DFT results

Compound	Symmetry	Case	Functional	Calculated band gap [eV]	lab value
Ga2AsBi	I-42d	(110) surface, 6.4 Å film	DFT (PBEsol)	0.0	-
CsVMo2O8	P-3m1	-	PBEsol+DMFT	0.8	-
La3NiIr2Zn3	P-62m	-	WC	0.0	-
(001) tetragonal GeO$_4$Ra$_2$ surface	I4/mmm	t$_{film}$ = 13.3 Å	hybrid DFT (HSE06)	2.9	-
monoclinic CsH$_5$KN	Cm	-	hybrid DFT (HSE06)	4.4	-
(100) tetragonal Al$_5$CuNi$_2$Ti$_2$ surface	P4/mbm	t$_{film}$ = 17.4 Å	hybrid DFT (HSE06)	0.0	-
(0001) rhombohedral GeNiO$_3$ surface	R$\bar{3}$	t$_{film}$ = 9.1 Å	vdW-DF-cx	0.5	-
orthorhombic cadmium telluride (CdTe)	Pmmn	-	PBEsol+D3	0.8	CdTe (zinc blende, F-43m): band gap = 1.5 eV